Computed values

Formula; Case; Theory; Remark; Quadrupole coupling C_Q of ⁷¹Ga [MHz]; Field-gradient asymmetry η
amorphous InGaZnO4 of low density (5.53 g/cm³); Ga atom (bonded to 5 O at 1.83 to 2.04 Å), defect-free, quenched sample 7; DFT (r2SCAN); "such values missed their lab check; a learned potential made the glass"; 13.7; 0.68